First-principles data

We ran r2SCAN+rVV10 on tetragonal HfO$_{2}$:Al,P (P42/nmc, 3.12% Al and 3.12% P relative to all cations) (zero stress, one Hf$_{30}$AlPO$_{64}$ special quasirandom structure (SQS)) (remark: the tetragonal cell is distorted, and is tetragonal only on average) and found that its average QTAIM atomic charge of Al is 2.59 e, its average QTAIM atomic charge of Hf is 2.74 e, its average QTAIM atomic charge of P is 3.88 e and its average QTAIM atomic charge of O is -1.38 e.

We ran r2SCAN+rVV10 on rock salt Al0.75Sc0.25N with Mg on 8.33% of the cation sites and Hf on 8.33% of the cation sites (stress-free, one quasi-random Al28Sc12Hf4Mg4N48 cell) and found that its average QTAIM atomic charge of Al is 2.52 e, its average QTAIM atomic charge of Sc is 1.89 e, its average QTAIM atomic charge of Mg is 1.71 e, its average QTAIM atomic charge of Hf is 2.39 e and its average QTAIM atomic charge of N is -2.29 e.

We ran r2SCAN+rVV10 on the antipolar Pbca polymorph of Hf$_{0.5}$Zr$_{0.5}$O$_{2}$ containing 6.25% aluminum in its cation sublattice and 3.12% hydrogen in its anion sublattice (zero stress, one Hf$_{15}$Zr$_{15}$Al$_{2}$O$_{62}$H$_{2}$ special quasirandom structure (SQS)) and found that its average QTAIM atomic charge of Al is 2.60 e, its average QTAIM atomic charge of Hf is 2.72 e, its average QTAIM atomic charge of Zr is 2.67 e, its average QTAIM atomic charge of H is -0.62 e and its average QTAIM atomic charge of O is -1.37 e.

When rock salt AlN with Be on 25% of the cation sites and Si on 25% of the cation sites (stress-free, one quasi-random Al24Be12Si12N48 cell) is calculated with r2SCAN+rVV10, the average QTAIM atomic charge of Al is 2.55 e, the average QTAIM atomic charge of Si is 3.18 e, the average QTAIM atomic charge of Be is 1.75 e and the average QTAIM atomic charge of N is -2.50 e.

When layered hexagonal AlN alloyed with Mg and W (37.5% and 12.5% of the cation sublattice, respectively), flat layers imposed (zero stress, one Al$_{24}$Mg$_{18}$W$_{6}$N$_{48}$ special quasirandom structure (SQS)) is calculated with r2SCAN+rVV10, the average QTAIM atomic charge of Al is 2.51 e, the average QTAIM atomic charge of Mg is 1.71 e, the average QTAIM atomic charge of W is 2.47 e and the average QTAIM atomic charge of N is -2.21 e.

When layered hexagonal Al$_{0.67}$Sc$_{0.33}$N alloyed with Mg and Ti (4.17% and 4.17% of the cation sublattice, respectively), flat layers imposed (zero stress, one Al$_{28}$Sc$_{16}$Ti$_{2}$Mg$_{2}$N$_{48}$ special quasirandom structure (SQS)) is calculated with r2SCAN+rVV10, the average QTAIM atomic charge of Al is 2.51 e, the average QTAIM atomic charge of Sc is 1.88 e, the average QTAIM atomic charge of Ti is 2.07 e, the average QTAIM atomic charge of Mg is 1.70 e and the average QTAIM atomic charge of N is -2.25 e.

We ran r2SCAN+rVV10 on tetragonal HfO$_{2}$:Al,P (P42/nmc, 9.38% Al and 9.38% P relative to all cations) (zero stress, one Hf$_{26}$Al$_{3}$P$_{3}$O$_{64}$ special quasirandom structure (SQS)) (remark: the tetragonal cell is distorted, and is tetragonal only on average) and found that its average QTAIM atomic charge of Al is 2.59 e, its average QTAIM atomic charge of Hf is 2.73 e, its average QTAIM atomic charge of P is 3.88 e and its average QTAIM atomic charge of O is -1.41 e.

When wurtzite-structure AlN containing 12.5 at.% strontium and 12.5 at.% hafnium relative to total cations (zero stress, one Al$_{36}$Sr$_{6}$Hf$_{6}$N$_{48}$ special quasirandom structure (SQS)) is calculated with r2SCAN+rVV10, the average QTAIM atomic charge of Al is 2.49 e, the average QTAIM atomic charge of Hf is 2.31 e, the average QTAIM atomic charge of Sr is 1.41 e and the average QTAIM atomic charge of N is -2.33 e.